α-cristobalite SiO2(101) with 4.9 single silanols per nm², band of the bend of OH bonded to Si (mixed with the motion of the slab's own bonds; the 3rd highest in wavenumber of 3 such; one mode per cell) at the reacting site after the step Ge-O-H* + HfCl4 → Ge-O-HfCl3* + HCl (earlier: GeCl4 binds at O-H and loses Cl as HCl, then H2O replaces the grafted group's Cl with OH, releasing HCl (three times)), 1.6 nm² cell | r²SCAN+rVV10 (remark: not checked against measurements; the product may have lower forms; less sure, as it couples to atoms that were held) | infrared intensity per cell for polarization perpendicular to the surface: 75 km/mol
clean Si(001)-2×1, with its top two layers of Ge, band of the scissor of AsH2 bonded to Ge (one mode per cell) at the reacting site after the step AsH3(g) → AsH2* + H* (at the two atoms of one dimer (bare Ge and bare Ge)), 2.4 nm² cell | DFT (PBEsol) (remark: not checked against measurements; the product may have lower forms) | infrared intensity per cell for polarization perpendicular to the surface: 0.1 km/mol
β-Si3N4(0001) with 6.0 NH2/nm² and 6.0 NH/nm², band of the rock of NH2 bonded to Si (2 modes per cell) at the reacting site before the step N-HfCl(NH2)2* + NH3 → N-Hf(NH2)3* + HCl (earlier: HfCl4 binds at N-H and loses Cl as HCl, then NH3 replaces the grafted group's Cl with NH2, releasing HCl (twice)), 1.5 nm² supercell | r²SCAN+rVV10 (remark: not checked against measurements) | infrared intensity per cell for polarization perpendicular to the surface: 4.0 km/mol